DFT results

CoAg6Al (#123), biaxially strained by +0.75% in the (001) plane
functional: PBEsol
density of states within about 0.4 eV of the Fermi level: 0.600 states/eV per atom
largest spin moment on one atom: 1.666 μB
energy relative to the unstrained cell: 0.598 meV/atom
mean in-plane stress, positive in tension: 0.810 GPa

Fe5S6 (#163)
functional: PBEsol
density of states within about 0.4 eV of the Fermi level: 1.009 states/eV per atom